Q: What does DD-PBE0 on HSE06 geometries give for the (Mn_Ga + Li_Ga) complex in wurtzite gallium nitride (P63mc) (charge +1, spin 1/2, about Cs symmetry, nucleus: N with 3 Ga at 1.94 Å, 5.13 Å from the atom with the most spin) (remark: the ground state is unsure; may not be the lowest state of this charge; may be spin-contaminated)?
A: The a_iso(¹⁴N) is -25.5 MHz, the axial part b of the ¹⁴N hyperfine interaction (A∥ = a_iso + 2b) is -35.1 MHz, the ¹⁴N quadrupole coupling constant e²qQ/h is 4.18 MHz and the atomic spin population (Voronoi partitioning) is -0.755 electrons.

Task: estimate the G0W0@ωB97X-D3(BJ)//ωB97X-D3(BJ) result for gaseous B(OEt)2 (name: diethoxoboron) (remark: not checked against measurements).
Answer: binding energy of occupied level 1 counted down from the HOMO, degenerate levels counted once 8.0 eV, binding energy of occupied level 2 counted down from the HOMO, degenerate levels counted once 10.9 eV, binding energy of occupied level 3 counted down from the HOMO, degenerate levels counted once 12.1 eV, binding energy of occupied level 4 counted down from the HOMO, degenerate levels counted once 12.2 eV, binding energy of occupied level 5 counted down from the HOMO, degenerate levels counted once 12.3 eV and binding energy of occupied level 6 counted down from the HOMO, degenerate levels counted once 13.5 eV

Q: What does DFT-r2SCAN give for the (Cl_C + As_Si) complex in 4H-silicon carbide (P63mc) (4H polytype, charge +2, Cs symmetry, atom: the defect's Cl, with 3 Si and 1 As as neighbours)?
A: The Einstein frequency along the stiffest axis (all other atoms fixed) is 304 cm^-1, the second-highest vibrational wavenumber from the single-atom partial Hessian (all other atoms frozen) is 302 cm^-1 and the lowest vibrational wavenumber from the single-atom partial Hessian (all other atoms frozen) is 283 cm^-1.

Q: What does DFT-HSE06 give for the (N_O + Al_Zr) complex in HZO (Pc) (polar orthorhombic phase, Hf and Zr in alternate (001) planes, charge +3, spin 1/2, on the O site with 1 Hf and 2 Zr at a mean 2.11 Å, about C1 symmetry, nucleus: Al with 4 O at 1.79 to 1.90 Å, 1 N at 1.94 Å, 1 Hf at 2.92 Å and 1 Zr at 2.92 Å, part of the defect, 1.94 Å from the atom with the most spin) (remark: the isotropic part lacks core polarization)?
A: The ²⁷Al principal hyperfine constant Aii (smallest in magnitude) is 25.9 MHz, the intermediate-magnitude principal component of A(²⁷Al) is 26.5 MHz and the largest-magnitude principal value of the ²⁷Al hyperfine tensor is 41.9 MHz.

Q: What does RPBE ΔSCF on r2SCAN+rVV10 geometries give for a surface Ti atom (bonded to 5 N, and to Ga of the adsorbate; 0.1 Å below the adsorbate-free surface's top heavy atom) beside the adsorbed product of the step GaEt3 → GaEt2* + Et* on clean TiN(100) slab (surface coverage 0.86 nm⁻²) (remark: its lab check passed, but had no case like this; the product may have lower forms)?
A: The XPS chemical shift of Ti 2p3/2 from the substrate component is -0.16 eV.

Task: estimate the DFT-r2SCAN result for an isolated 1.13 nm thick (110) slab of cobalt disilicide (Fm-3m) (6 atomic layers thick, top surface covered by an ordered chlorine overlayer at 5 atoms nm⁻², T = 300 K, current ∥ [1-10]) (remark: not checked against measurements).
Answer: G_ball/W 8.34 G₀/nm, ballistic electrical conductance divided by cross-section area 0.573 ×10¹⁵ S/m², ballistic conductance per unit area relative to bulk 0.718, ratio of electrical conductivity to that of the bulk for a common constant relaxation time 0.536 and ballistic conductance ratio G/G_clean (same crystallographic direction) 0.883

Q: What does PBEsol on r2SCAN geometries give for Mg_i in amorphous TiN (largest-void insertion with ionic relaxation, mean of the per-site values) (remark: not checked against measurements; a learned potential made the glass; an estimate, as the glass settled further at some sites)?
A: The E_sol (ref. bulk Mg) is -0.08 eV.

Task: estimate the harmonic transition-state theory on r2SCAN+rVV10//rev-vdW-DF2 result for the reaction Mo(C6H6)2* → Mo(cyclo[CCHCHCHCHCH])(C6H6)* + H* on Si-terminated tetragonal MoSi2(112) precovered with 4.8 CH3 per nm² (lateral cell area: 1.65 nm²) (remark: the same calculation in rev-vdW-DF2 missed its lab check on clean surfaces' barriers; the barrier may be too high, as the path starts above the reactants' lowest state; the barrier may be too low, as DFT didn't follow the whole path; DFT didn't follow the whole path; may be too fast, as any rise to the separated fragments isn't counted).
Answer: log10 of the forward rate coefficient in s⁻¹ at 200 °C -2.0, log10 of the forward rate coefficient in s⁻¹ at 300 °C 0.5, log10 of the forward rate coefficient in s⁻¹ at 400 °C 2.2 and log10 of the probability of reaction per impinging gas molecule at 300 °C, provided the layer does not block it -11.1

Task: estimate the rev-vdW-DF2 result for molybdenum disulfide (P63/mmc) (2H phase, sheared along [-12-10] on (10-10), remaining stresses zero) (remark: not checked against measurements; in r2SCAN+rVV10 an instability sets in before the peak).
Answer: γ_eng at τ_peak 19.2 %

Q: What does HSE06 ΔSCF on r2SCAN geometries give for a Ga atom (neighbours O at 1.83, 1.86 and 1.88 Å; H at 1.56 Å; nearest metal Ga at 2.93 Å; 1.56 Å from the defect) at an O vacancy holding one H (charge -1; as H on metal; the missing O was bonded to 1 In, 2 Ga and 1 Zn; nearest metals Ga at 1.5 Å, Zn at 1.7 Å, In at 2.4 Å, Ga at 2.5 Å and Ga at 2.9 Å) in amorphous InGaZnO4 (remark: not checked against measurements; a learned potential made the glass; it may ionize in a larger cell; metals trap two of the electrons, and in HSE06 such forms are almost never as stable as charge +1; without the cell's charged background, about 0.2 eV higher per unit of positive charge)?
A: The Ga 2p XPS binding energy shift vs. the mean over Ga atoms in the defect-free film is -0.67 eV.

Q: What does LAK on r2SCAN geometries give for an In atom (bonded to 6 O; 2.24 Å from the defect) at an O vacancy (charge +2; the missing O was bonded to 1 In and 2 Ga; nearest metals In at 2.2 Å, Ga at 2.4 Å, Ga at 2.8 Å, In at 2.9 Å and In at 3.4 Å) in amorphous In-Ga-O with In:Ga = 1:1 (remark: such values missed their lab check, which had only other elements; a learned potential made the glass; includes a lasting rearrangement of the glass)?
A: The indium-115 quadrupolar coupling C_Q is 216 MHz.

Q: What does DFT-HSE06 give for a Hg_Mg center in magnesium oxide (Fm-3m) (charge -1, spin 1/2, about Oh symmetry, nucleus: O with 5 Mg at 1.93 to 2.12 Å and 1 Hg at 2.36 Å, 2.36 Å from the atom with the most spin, mean of 6 alike)?
A: The Fermi contact hyperfine coupling a_iso of ¹⁷O is -110 MHz, the ¹⁷O anisotropic hfi parameter (A∥ − a)/2 is -12.2 MHz, the ¹⁷O nuclear quadrupole coupling e²Qq/h is 0.23 MHz, the EFG asymmetry parameter η is 0.00, the atomic spin population (Voronoi partitioning) is 0.082 electrons and the atomic s spin population ρs (PAW sphere) is 0.012 electrons.